At the DFT-PBEsol level, Si5C (No. 36) shows a density of states N(E) averaged over approximately E_F ± 0.4 eV of 0.105 states/eV per atom.

At the rev-vdW-DF2 level, the neutral point defect V(N) (next to 3 In, 2 Sc and 1 Y) in YScIn2N4 (No. 10) (cell size N_atoms = 32) (remark: doubtful) shows a cell spin magnetic moment of 0.326 Bohr magnetons and a maximum site-projected spin moment of 0.030 Bohr magnetons.

At the DFT-PBEsol level, the neutral point defect V(Co) (site 1 of 3) in Fe13Co3 (No. 123) (cell size N_atoms = 32) shows a density of states N(E) averaged over approximately E_F ± 0.4 eV of 0.872 states/eV per atom, a spin polarisation of the electronic states near the Fermi level of 16.47 %, a cell spin magnetic moment of 68.52 Bohr magnetons and a maximum site-projected spin moment of 2.501 Bohr magnetons.

At the rVV10 level, In substituting for Sn (site 2 of 2) in Sn3Ge2Se10 (P-3m1) (1 in 9) shows a density of states N(E) averaged over approximately E_F ± 0.4 eV of 0.414 states/eV per atom.

At the HSEsol level, cotunnite-type manganese difluoride (No. 62) (remark: not the ground state) shows a maximum site-projected spin moment of 4.469 Bohr magnetons. Experimentally, MnF2 (rutile, P42/mnm) has an ordered moment of 5 μB (for Mn).

At the optPBE-vdW level, Ag2HgGeSe4(100) (No. 121) (thickness t = 14.7 Å) shows an electron affinity (EA) of 5.51 eV.

According to DFT-PBEsol, Cd3Zn2S2Te3(11-20) (No. 160) (thickness t = 4.3 Å) has a computed minimum direct band gap of 2.212 eV.

According to DFT (r2SCAN), NiCu5(11-20) (No. 164) (thickness t = 7.5 Å) has a work function φ of 4.41 eV.

At the BEEF-vdW level, a film, in (11-20) orientation, of Sr2AsI (≈9-Å-thick layer with the outermost As substituted by Sb, indices in the ordered crystal's lattice basis) shows a valence band maximum below the vacuum level of 3.96 eV.

According to hybrid DFT (HSE06), P substituting for Ge (site 2 of 7) in Sn3Ge7Si6 (Cm) (1 in 14) (remark: doubtful) has an energy of substitution of 0.44 eV.

According to DFT-PBEsol, TiVCoAl(110) (No. 216) (thickness t = 4.2 Å) has a maximum site-projected spin moment of 1.974 Bohr magnetons.

According to DFT-PBEsol, HfZrCu3 (No. 63) has a B_0 of 133 GPa.

At the hybrid DFT (HSE06) level, the point defect Ge(In) in InAlP2 (No. 122) (1 of 8 replaced) shows a computed largest spacing between adjacent energy levels near the Fermi level of 1.376 eV and a computed HOMO-LUMO energy gap ΔE_HL of 0.000 eV. In experiments on Al0.5In0.5P (alloy, F-43m), the smallest direct gap is 2.61 eV (film, 6e+17 carriers per cm³, p-type cladding layer in laser structure, photoreflectance).

At the DFT (r2SCAN) level, the neutral point defect Pd(Te) (site 1 of 2) in SrPdTe (No. 187) (cell size N_atoms = 36) shows a density of states N(E) averaged over approximately E_F ± 0.4 eV of 0.105 states/eV per atom.

According to PBEsol+D3(BJ), Ba2Ge2As3P (No. 5) has a mean atomic volume of 26.2 Å^3/atom.

At the hybrid DFT (HSE06) level, Ge3Se4(010) (No. 12) (thickness t = 5.6 Å) (remark: doubtful: this k-mesh is coarse for a metal) shows an electron affinity (EA) of 4.28 eV.

According to TPSS, In2PbMnCl6 (No. 148) has a computed largest spacing between adjacent energy levels near the Fermi level of 2.003 eV and a computed HOMO-LUMO energy gap ΔE_HL of 2.003 eV.

At the r2SCAN+D3(BJ) level, the point defect Sb(In) (site 1 of 2) in monoclinic indium vanadate (No. 12) (1 of 4 replaced) shows an energy of substitution of 1.82 eV.

According to PET-OMAD-S (machine-learned potential), Sn6Te4Se (No. 5) has a B_0 of 35 GPa.

At the DFT-PBEsol level, Y3PtAl3Si2 (No. 189) shows a computed VBM–CBM gap of 0.00 eV.

At the MACE-MPA-0 (machine-learned potential) level, the point defect Sn(In) in InGaAl2O6 (No. 148) (1 of 4 replaced) shows an energy of substitution of 0.15 eV.

According to DFT (LDA), Y5Bi4S(110) (No. 87) (thickness t = 20.4 Å) has a work function φ of 4.18 eV.

According to DFT-PBEsol, the neutral point defect La(Sb) in La4GaSb (No. 15) (cell size N_atoms = 24) has a density of states N(E) averaged over approximately E_F ± 0.4 eV of 1.145 states/eV per atom.

At the DFT (r2SCAN) level, the (110) surface of TaW4Mo5 (P4/mmm) (8.9 Å film) shows an average nearest-neighbour interatomic distance of 2.660 Å, a separation of the film's two opposite outermost atomic planes of 6.679 Å and a shortest interatomic distance d_min of 2.628 Å.